Computed values

Zn₄Cd₂MgO₇ (space group Cm, monoclinic), neutral V_{O} defect (site 5 of 7), supercell of 42 atoms; GGA-PBEsol; mean outward shift of the defect site's first shell of neighbours: -0.046 Å; largest shift of a host atom: 0.318 Å
ordered Sn₀.₁₂₅Si₀.₈₇₅ (space group I4̄2m, tetragonal), Sb_{Sn} defect, 1-in-4 replacement; SevenNet-l3i5 (machine-learned potential); substitution energy: 0.32 eV